formula & symmetry & method & remark & energy of mixing from AgBC4N4 and AgBC4P4 in the P-43m structure [meV/atom] \\
\hline
AgBC$_{4}$P$_{2}$N$_{2}$ & #35 & DFT-HSE06 & doubtful: it includes the strain energy of another functional's geometry & -30.26 \\